Q: What does harmonic transition-state theory on rev-vdW-DF2 give for the reaction Ir(EtCp)(chd)* → Ir(cyclo[C(CHCH3)CHCHCHCH])(chd)* + H* on Ir(111) precovered with 3.7 NH per nm² (1.61 nm² cell, chd: 1,3-cyclohexadiene) (remark: this method missed its lab check on clean surfaces' barriers; the layer has a lower arrangement that the search missed; the search may have missed a lower arrangement of the layer; any barrier to entering the layer is left out; may be too fast, as any rise to the separated fragments isn't counted)?
A: The log10 of the reactive sticking coefficient at 300 °C, neglecting site blocking by the layer is -6.4.

Task: estimate the harmonic transition-state theory on r²SCAN+rVV10//rev-vdW-DF2 result for WO2Cl2* → WOCl2* + O* on Si-terminated tetragonal WSi2(112) with 14.5 preadsorbed Si atoms/nm² (supercell area of 1.24 nm²) (remark: the same calculation in rev-vdW-DF2 missed its lab check on clean surfaces' barriers; the saddle has no imaginary mode on a rigid slab; the search may have missed a lower arrangement of the layer; the saddle is mainly another motion than the bond's breaking; may be too fast, as any rise to the separated fragments isn't counted).
Answer: log10 γ at 300 °C, γ = reaction probability per gas-surface collision 0.0

Task: estimate the harmonic transition-state theory on rev-vdW-DF2 result for HCOOH* → CHOH* + O* on Rh(111) with 2.5 Me-amd per nm² (1.57 nm² cell, Me-amd: N,N'-dimethylacetamidinate) (remark: this method missed its lab check on clean surfaces' barriers; the barrier may be too high, as the path starts above the reactants' lowest state; any barrier to entering the layer is left out).
Answer: log10 of the reactive sticking coefficient at 300 °C, neglecting site blocking by the layer -5.9

Task: estimate the harmonic transition-state theory on rev-vdW-DF2 result for the reaction Ru(CH2CHCH2)2(cod)* → Ru(CH2CHCH2)(cod)* + CH2CHCH2* on Ru(0001) precovered with 7.5 O per nm² (1.59 nm² cell, cod: 1,5-cyclooctadiene) (remark: this method missed its lab check on clean surfaces' barriers; any barrier to entering the layer is left out; the saddle is mainly another motion than the bond's breaking; may be too fast, as any rise to the separated fragments isn't counted).
Answer: log10 of the reactive sticking coefficient at 300 °C, neglecting site blocking by the layer -2.4

Q: What does harmonic transition-state theory on rev-vdW-DF2 give for dissociation of adsorbed (CH3)2NNH2 into adsorbed N(CH3)2 and NH2 on Mo(110) with 2.3 cyclopentadienyl (Cp) per nm² already adsorbed (supercell area of 1.75 nm²) (remark: this method missed its lab check on clean surfaces' barriers; any barrier to entering the layer is left out; may be too fast, as any rise to the separated fragments isn't counted)?
A: The log10 of the reactive sticking coefficient at 300 °C, neglecting site blocking by the layer is 0.0.

Task: estimate the harmonic transition-state theory on optB88-vdW//rev-vdW-DF2 result for the reaction Al(C2H5)3* → Al(C2H5)2* + C2H5* on Al-terminated γ-TiAl(110) precovered with 6.6 C2H5 per nm² (supercell area of 1.37 nm²) (remark: the same calculation in rev-vdW-DF2 missed its lab check on clean surfaces' barriers; the barrier may be too high, as the path starts above the reactants' lowest state; the saddle has no imaginary mode on a rigid slab; the surface itself rearranges; the layer rearranges into a higher form than its reference, and a lower one may exist; may include a further rebuilding of the surface; may be too fast, as any rise to the separated fragments isn't counted).
Answer: log10 of the reactive sticking coefficient at 300 °C, neglecting site blocking by the layer -31.7

Q: What does harmonic transition-state theory on r²SCAN+rVV10//rev-vdW-DF2 give for SiH2Cl2* → SiHCl2* + H* on Si-terminated C54-TiSi2(111) with preadsorbed CH3 at 10.3 nm⁻² (supercell area of 1.36 nm²) (remark: the same calculation in rev-vdW-DF2 missed its lab check on clean surfaces' barriers; the layer has a lower arrangement that the search missed; the surface itself rearranges; counts from the reactant's rearranged layer; may include a further rebuilding of the surface; the barrier may be too low, as DFT didn't follow the whole path)?
A: The log10 of the reactive sticking coefficient at 300 °C, neglecting site blocking by the layer is -17.7.

Task: estimate the harmonic transition-state theory on RPBE//rev-vdW-DF2 result for H loss from SiH2Cl2* to give SiHCl2* and H* on the Si-terminated (10-12) facet of TaSi2 already carrying 15.7 F adatoms per nm² (supercell area of 1.53 nm²) (remark: the layer has a lower arrangement that the search missed; the surface itself rearranges; counts from the reactant's rearranged layer; the search may have missed a lower arrangement of the layer; may include a further rebuilding of the surface).
Answer: log10 of the reactive sticking coefficient at 300 °C, neglecting site blocking by the layer -26.6